DFT results

Task: estimate the r2SCAN+rVV10 result for the reaction O-H* + HfCp(NMe2)3 → O-Hf(C5H5)(NMe2)2* + HNMe2 (HfCp(NMe2)3 = (cyclopentadienyl)tris(dimethylamido)hafnium) at a full inhibitor layer of butylphosphonic acid (bound by BuPO3H2 + OH* → PC4H10O3* + H2O; 3.4 per nm²) on a-SiO2 slab with 4.1 surface OH per nm² (lateral cell area: 1.45 nm²) (remark: not checked against measurements; from a constrained structure, not a true saddle; one patch of a glass that a learned potential made; the slab has a lower form; the true top may be higher).
Answer: transition-state energy (relative to the separated reactants) 1.54 eV, activation barrier (from the adsorbed state) 2.35 eV and shift of the transition-state energy by the inhibitor (inhibited less uninhibited surface, each at its best site) 3.14 eV